MgSi2O5 (001) in No. 63 (19.2 Å slab) was studied in r2SCAN+D3(BJ)-ATM, where its calculated E_gap equals 4.24 eV.
Within r2SCAN+SOC, the (110) surface of InGaAsSb in P4mm (8.1 Å film) is found to have a γ_surf of 0.26 J/m2.
TiWCu in No. 129 was studied in BEEF-vdW, where its V/N equals 15.0 A^3/atom.
Zn substituting for Au in AuF2 in Cmce (1 in 8) was studied in DFT-r2SCAN, where its density of states within about 0.4 eV of the Fermi energy equals 0.337 states/eV per atom.
Within HSE03, substitutional B on the C site (site 2 of 3) in Sn2Ge7C3 in No. 8 (site fraction 1/9) is found to have a density of states within about 0.4 eV of the Fermi energy of 0.069 states/eV per atom.
Within DFT-HSE06, the (110) surface of Cs2LuAgF6 in Fm-3m (6.4 Å film) is found to have an electron affinity of 2.64 eV.
Ca2ZrSnS6 (010) in No. 14 (10.5 Å slab) was studied in DFT-r2SCAN, where its E_vac − E_VBM equals 6.31 eV.
Within DFT-r2SCAN, neutral O at an interstitial site in MgLa2Y in No. 119 (supercell size: 36 atoms) is found to have a density of states within about 0.4 eV of the Fermi energy of 1.265 states/eV per atom.
Pt5Zn2Al (100) in No. 55 (13.5 Å slab) was studied in DFT-r2SCAN, where its calculated E_gap equals 0.00 eV.
Within DFT-r2SCAN, substitutional Ti on the Cr site in PdCr2Te4 in No. 141 (site fraction 1/8) is found to have a density of states within about 0.4 eV of the Fermi energy of 0.496 states/eV per atom, a spin polarization near the Fermi level of -0.91 %, a total spin moment per cell of 19.56 μB and a largest local magnetic moment (spin contribution) of 3.263 μB.
Fe13CoIr2 in No. 123 was studied in DFT-PBEsol, where its incompressibility equals 204 GPa.
BaSrLa2Cu2S6 in Amm2 was studied in DFT-r2SCAN (remark: doubtful: the cell and its end members may not have kept one structure), where its energy of mixing ΔE_mix (reference states: BaLaCuS3 and SrLaCuS3, both in space group Cmcm) equals 3.944 meV atom⁻¹.
Within DFT-HSE06, an atomically thin sheet of Ca2MnI6 in No. 162 (2L) is found to have an electron affinity of 2.81 eV.
Within SCAN+rVV10, SrPt3Si2 (10-10) in No. 194 (7.2 Å slab) is found to have a density of states within about 0.2 eV of the Fermi energy of 0.459 states/eV per atom.
KNa2P (110) in No. 225 (10.1 Å slab) was studied in DFT-HSE06, where its electron affinity equals 2.09 eV.
A neutral Ag-on-Au antisite defect (5-fold site) in La2Au3AgSi4 in No. 115 (supercell size: 30 atoms) was studied in DFT-r2SCAN, where its mean radial displacement of the defect's first coordination shell (positive outward) equals 0.021 Å and its largest displacement magnitude among host-lattice atoms equals 0.032 Å.
Within DFT-HSE06, substitutional Ti on the Hf site (site 3 of 5) in Hf5ZrC3N3 in No. 156 (site fraction 1/15) is found to have a ΔE_sub of 0.39 eV.
Within DFT-PBEsol, a thin film exposing the (10-10) face of MgSc2B6 (~14 Å thick ({11-20} of the parent hexagonal lattice), outermost Sc replaced by Y) is found to have a nearest-neighbor distance averaged over all atoms of 1.975 Å, a z_max − z_min of the atomic positions of 13.00 Å and a nearest-neighbour distance from a substitution site to the rest of the slab of 2.618 Å.
Within DFT-r2SCAN, neutral C at an interstitial site in Mg3Y3CuZnGa in No. 143 (supercell size: 27 atoms) is found to have a density of states within about 0.4 eV of the Fermi energy of 0.662 states/eV per atom.
Within DFT-PBEsol, a neutral C vacancy in MnCO3 in P2/c (40-atom cell) (remark: not the ground state; doubtful) is found to have a calculated widest band gap in the vicinity of the Fermi level of 0.375 eV.
Substitutional Ge on the Al site (site 2 of 3) in In4Al3P3As4 in No. 8 (site fraction 1/9) was studied in GAM (remark: doubtful), where its total spin moment per cell equals 0.333 μB and its largest local magnetic moment (spin contribution) equals 0.049 μB.
Within MS2, CuInAl in Ima2 is found to have a density of states within about 0.4 eV of the Fermi energy of 0.341 states/eV per atom.
Within rVV10, substitutional Cr on the W site in ditungsten trinitride (W2N3) in No. 194 (site fraction 1/16) is found to have a density of states within about 0.4 eV of the Fermi energy of 0.433 states/eV per atom.
An atomically thin sheet of ordered SnS0.5Se0.5 in No. 26 (2L) was studied in HSE06@PBE, where its calculated smallest direct gap equals 1.728 eV.
Within DFT-r2SCAN, Ca2MgCu2 in No. 164 is found to have a lattice parameter along the a axis of 4.376 Å and a c-axis lattice parameter of 7.937 Å.
IrPd8 (001) in No. 139 (3.9 Å slab) was studied in DFT-PBEsol, where its work function φ equals 5.22 eV.
Ba2CdH6 in No. 139 was studied in DFT-r2SCAN, where its lattice parameter along the a axis equals 4.231 Å and its c-axis lattice parameter equals 14.95 Å.
Within AM05, Y23ScPd4Ni4 in No. 6 is found to have a calculated energy gap between occupied and unoccupied states of 0.000 eV.
BeTl2SiTe4 (100) in No. 121 (8.3 Å slab) was studied in DFT-HSE06, where its nearest-neighbor distance averaged over all atoms equals 2.694 Å, its slab thickness d between the centres of the outermost atoms equals 6.942 Å and its smallest interatomic separation equals 2.465 Å.
Within DFT-PBEsol, ScTiCo2 (110) in No. 123 (4.2 Å slab) is found to have a density of states within about 0.2 eV of the Fermi energy of 0.990 states/eV per atom and a largest local magnetic moment (spin contribution) of 0.000 μB.
Within DFT-HSE06, substitutional S on the O site in cubic calcium metasilicate perovskite in No. 221 (site fraction 1/24) is found to have a calculated widest band gap in the vicinity of the Fermi level of 4.320 eV and a calculated energy gap between occupied and unoccupied states of 4.320 eV.
A neutral Ge-on-Si antisite defect (site 2 of 5) in Ge2Si5C in No. 156 (32-atom supercell, elemental reference states) was studied in PET-OMAD-S (machine-learned potential), where its E_form equals 0.10 eV.